Crystal  Space group  System  Method  Remark  Result
Ta(CH₃O)₅(g) + 5 AlI₃(g) → Ta(s) + 5 Al(CH₃O)I₂(g) + (5/2) I2(g)  -  -  optB88-vdW//rev-vdW-DF2  this method missed its lab check, putting depositions too far uphill  ΔE_el for the reaction 4.58 eV; reaction free energy ΔG(T = 200 °C, p_i = 1 bar for each gas) 3.33 eV; reaction free energy ΔG(T = 300 °C, p_i = 1 bar for each gas) 3.07 eV; reaction free energy ΔG(T = 400 °C, p_i = 1 bar for each gas) 2.82 eV
t-phase ZrO₂ (space group P42/nmc)  -  pinned to the (001) surface mesh of the polar phase at -3% biaxial strain, own lowest-energy film orientation  RPA@r2SCAN on r2SCAN+rVV10 geometries  the same calculation in r2SCAN+rVV10 missed its lab check  film energy relative to the polar orthorhombic phase (Pca2_1) film -7.3 meV per formula unit
bare Mo(110)  -  reaction MoCl5 → MoCl4* + Cl* at a full inhibitor layer of pivalic acid (bound by tBuCOOH → C5H9O* + O* + ½ H2; 2.6 per nm²), less one molecule per cell,, 1.54 nm² cell  rev-vdW-DF2//r2SCAN+rVV10  not checked against measurements; its electronic state is in doubt  reaction energy with the products still adsorbed, referenced to the separated reactants -5.26 eV
amorphous mixed oxide of indium, gallium and zinc in the atomic proportions 4:2:3  -  O atom (bonded to 2 In and 2 Zn; 3.97 Å from the defect) at interstitial H (charge +1; as a hydroxyl; nearest metals Ga at 2.4 Å, In at 2.7 Å, Ga at 2.8 Å, In at 2.8 Å and In at 2.8 Å)  r2SCAN  not checked against measurements; a learned potential made the glass; without the cell's charged background, about 0.2 eV higher per unit of positive charge; with the core hole its sign may differ  O 1s XPS binding energy shift (initial-state approximation) referenced to the mean of all O sites in the defect-free film -0.12 eV; ΔE_B(O 1s, initial state) with respect to the same site in the defect-free cell 0.15 eV
monoclinic (P21/c) ZrO2 with Ce on 6.25% of the cation sites  -  clamped to the polar phase's (111) plane at +1% biaxial strain, in its own lowest orientation, one quasi-random Zr30Ce2O64 cell  r2SCAN+rVV10  -  mean BEC of Ce 5.65 e; mean BEC of Zr 5.35 e; mean BEC of O -2.68 e
rearranged form of amorphous Al2O3 with OH, after adsorbing 7.2 HF per nm²  -  removal of one surface atom as AlF3(g), 1.11 nm² cell  r2SCAN+rVV10  not checked against measurements; a rebuilt layer, which a real surface needn't reach; an upper bound; one patch of a glass that a learned potential made  E_removal (easiest site found, any ligands from the surface) 3.34 eV
reaction Ti(Cp)* + H* → Ti* + CpH* on Si-terminated C49-TiSi2(021) (axes a < c < b)  -  -  RPBE//rev-vdW-DF2  this method puts whole depositions too far uphill  reaction energy at infinite separation of the adsorbed species 2.05 eV
Si in place of Hf in a stack of (010) monoclinic HfO₂ between (001) TiN electrodes  -  interface #1, 3.1 Å from the electrode's outermost atomic layer, in the monoclinic phase of HfO₂, CN = 7 (O), 9.4×10¹³/cm²  HSE06  one site in one model; includes another atom's leaving its site; includes a wider rearrangement of the stack; a hybrid's energy for a metal is a doubtful reference; not checked against measurements  defect formation energy at the electrode's Fermi energy, with chemical potentials taken from Si and hcp Hf 2.03 eV
NbNi3  Pmmn  r2SCAN structure, axes a < c < b  r2SCAN + spin-orbit coupling + Boltzmann transport with a constant relaxation time  the same calculation in r2SCAN missed its lab check on Hall coefficients for a constant mean free path; a component's sign depends on the scattering that is assumed; so anisotropic that a polycrystal's value can lie far from the mean  ordinary R_H at 295 K (H ∥ a, low-field limit, negative if electron-like) 8.13 ×10⁻¹⁰ m³/C; normal Hall coefficient at 295 K (low field along b, negative for n-type conduction) 5.20 ×10⁻¹⁰ m³/C; normal Hall coefficient at 295 K in a weak magnetic field parallel to c (negative for n-type conduction) 3.07 ×10⁻¹⁰ m³/C; directionally averaged low-field Hall coefficient R_0 at T = 295 K 5.47 ×10⁻¹⁰ m³/C
non-crystalline Ga-Zn oxide of metal composition Ga:Zn = 2:1  -  Zn atom (neighbours O at 1.89, 1.96 and 2.19 Å; nearest metal Ga at 2.52 Å; 4.31 Å from the defect) with the most spin in its sphere at an O vacancy holding one H (charge 0; as H on metal; the missing O was bonded to 3 Ga; nearest metals Ga at 1.5 Å, Ga at 2.0 Å, Ga at 2.7 Å, Zn at 2.8 Å and Zn at 3.4 Å)  HSE06 on r2SCAN geometries  a learned potential made the glass; this form is never the stable one in HSE06  s-orbital spin population in the atom's PAW sphere 0.122 electrons; p spin population ρ_p inside the atom's PAW sphere 0.075 electrons; d component of the site-projected spin magnetisation (PAW sphere) -0.002 electrons
O on Se's site in free-standing monolayer SnSe (puckered)  -  -  r2SCAN+rVV10  such values missed their lab check  E(0/-2) - E_VBM 1.48 eV; E_CBM - E(0/-2) -0.09 eV; ε(0/-2) vs. vacuum -3.17 eV
Al3Sc  Pm-3m  Mg on Sc's site at the superlattice intrinsic stacking fault on (111), with a shift of 1/3[-1-12]  RPBE on r2SCAN geometries  not checked against measurements  E_seg at the site nearest the fault plane, negative for binding -0.247 eV
the gas-phase reaction SiCl(CH3)3 + cyclo[OSiH2OSiH2] → Si(CH3)3(OSiH2OSiH2Cl)  -  second reactant: a molecular model of a siloxane ring of two Si; surface modeled: silica  ωB97M-V//ωB97X-D3(BJ)  -  Eckart transmission coefficient for the highest-energy transition state at 100 °C 1; Eckart transmission coefficient for the highest-energy transition state at 200 °C 1; Eckart transmission coefficient for the highest-energy transition state at 300 °C 1; Eckart transmission coefficient for the highest-energy transition state at 400 °C 1
gas-phase dissociation Ti(OiPr)3⁺ → Ti(OiPr)2⁺ + OiPr  -  -  ωB97M-V//ωB97X-D3(BJ)  not checked against measurements  0 K dissociation energy 4.36 eV
AlMe2Cl adsorbed on α-quartz SiO2(0001) with 9.7 F per nm²  -  molecularly adsorbed at 0.70 per nm²  RPA@PBEsol//r2SCAN+rVV10  not checked against measurements; counts from the monomer, though the vapour can be largely dimers; at best metastable, as a reacted form is lower in r2SCAN+rVV10  adsorption energy E_ads (negative = exothermic) -0.37 eV
non-crystalline In-Zn oxide of metal composition In:Zn = 1:1  -  O atom (neighbours Zn at 1.94 Å (which has 3 O), Zn at 2.03 Å (4 O), Zn at 2.04 Å (4 O), In at 2.10 Å (5 O); 1.7 Å from the defect) at an O vacancy (charge +2; the missing O was bonded to 1 In and 3 Zn; nearest metals Zn at 2.0 Å, Zn at 2.2 Å, Zn at 2.5 Å, In at 2.6 Å and Zn at 3.4 Å)  r2SCAN  not checked against measurements; a learned potential made the glass; without the cell's charged background, about 0.2 eV higher per unit of positive charge; with the core hole its sign may differ  O 1s XPS binding energy shift (initial-state approximation) referenced to the mean of all O sites in the defect-free film 1.20 eV; ΔE_B(O 1s, initial state) with respect to the same site in the defect-free cell 0.97 eV
gaseous NMe2⁺  -  triplet, cation of: dimethylaminyl radical  B2GP-PLYP-D3(BJ)//ωB97X-D3(BJ)  a ground state's spin is unsure; the ion is taken intact, though it has a lower isomer  electronic energy of the singlet state with respect to the triplet state 0.16 eV
am-In₂O₃  -  O atom (neighbours In at 2.04 Å (which has 5 O), In at 2.12 Å (6 O), In at 2.13 Å (5 O); 2.6 Å from the defect) at an O vacancy (charge +2; the missing O was bonded to 4 In; nearest metals In at 2.3 Å, In at 2.5 Å, In at 2.5 Å, In at 2.6 Å and In at 3.1 Å)  LAK ΔSCF on r2SCAN geometries  not checked against measurements; a learned potential made the glass; without the cell's charged background, about 0.2 eV higher per unit of positive charge  O 1s core-level shift (CLS) from the mean O binding energy in the pristine film 0.01 eV
O vacancy near the SiO₂/Si₀.₅Ge₀.₅(001) interface, with Si₀.₅Ge₀.₅ strained to Si  -  site in the amorphous SiO₂ film, 2.1 Å off interface 2, CN = 2 (Si)  r2SCAN  one site in one model; shallow levels aren't counted  thermodynamically stable charge state for all Fermi levels in the Si₀.₅Ge₀.₅ gap 0.00 e
gas-phase reaction PtCl2(cod) → PtCl2 + cod  -  cod: 1,5-cyclooctadiene  CCSD(T)//PBE0-D3(BJ)  not checked against measurements; spin-orbit coupling is treated only roughly; the program warned about an electronic state  BDE_298 326.7 kJ mol⁻¹
MoO₂Br₂ + Zn(C₂H₅)₂ → MoO₂(C₂H₅)Br + Zn(C₂H₅)Br (gas-phase ligand exchange)  -  -  ωB97X-D3(BJ)  -  ΔS_rxn at 298 K and 1 bar 5.7 J/(mol K); ZPE contribution to the enthalpy of reaction 0.6 kJ mol⁻¹
anatase TiO2 with 2 Al for Ti and 1 O vacancy in 8 formula units  -  lowest arrangement found, (001) film at +2% biaxial strain, space group P-1  r2SCAN+rVV10  not checked against measurements  VBM O fraction 0.95; VBM Ti fraction 0.05; normalised weight w_Ti at the conduction band edge 0.96
Si2N2O  Cmc21  vacancy of O next to a vacancy of O, in its lowest form at each charge  DD-r2SCAN  not checked against measurements  Ω_rel at q = 0 -17.9 Å3; formation energy sensitivity to equibiaxial tensile strain in the (001) plane for the defect with charge 0, ∂E_form/∂ε 466 meV/%; strain derivative of the defect formation energy under uniaxial tension along [100], charge state 0 337 meV/%
bare rutile TiO2(110)  -  surface Ti atom (bonded to 5 O, and to O of the adsorbate; 1.2 Å below the adsorbate-free surface's top heavy atom) beside the adsorbed product of the step MoO2Cl2 → MoO2Cl* + Cl*, coverage 0.87 per nm²  r2SCAN ΔSCF on r2SCAN+rVV10 geometries  its lab check passed, but had no case like this; its calibration, in a metal, may not carry over; the product may have lower forms; less sure for a transition metal in a compound  Ti 2p3/2 binding energy (referenced to the vacuum level of the adsorbate-free surface, calibrated to one measured line) 464.00 eV